* PbTe3 in P4/mmm: DFT-r2SCAN computed band gap 0.0 eV